Calculated properties

gaseous IrCl2Br2⁺, singlet, cation of: dibromodichloroiridium; ωB97X-D3(BJ); r(Ir-Cl) (center to ligand): 2.144 Å; r(Ir-Br) (center to ligand): 2.282 Å; Br-Ir-Br bond angle: 103 deg; Br–Ir–Cl valence angle: 109 deg; Cl-Ir-Cl bond angle: 115 deg